PBEsol+DMFT at 600 K run on 1T-Li2MnO2 finished: DMFT fractional weight of one magnetic ion species in the states at the poorer gap edge = 0.00 %
r²SCAN+rVV10 run on K3SbS3 [P213] finished: total magnetic moment per atom = 0.0 μB per atom
r²SCAN+rVV10 run on Tm2NiSn6 intermetallic [Cmmm] finished: atomic volume = 23 Å³ per atom
DFT (r2SCAN) run on C2H7B7P2ICl [P21/c], (10-1) surface finished: specific surface energy = 0.0 J m⁻²